crystal & symmetry & functional & bulk modulus B [GPa] \\
\hline
Ta2NiAl3 & P63/mmc & HSE06 & 181 \\
ZrWSi & Pnma & PBEsol & 202 \\
Li2CrOF5 & Cm & PET-OMat-S (machine-learned potential) & 41 \\
Sr2Au3Si & Pmm2 & PBEsol & 63 \\